Simulation summary

monoclinic hafnium dioxide (P2_1/c), B interstitial, charge +2, spin 1/2, about C1 symmetry, nucleus: O with 1 B at 1.44 Å and 3 Hf at 2.20 to 2.31 Å, 1.44 Å from the atom with the most spin / hybrid DFT (HSE06) (remark: this charge is never the stable one; the sign means little, as η is near 1) / quadrupole coupling eQVzz/h of ¹⁷O: -3.64 MHz / field-gradient asymmetry η: 0.98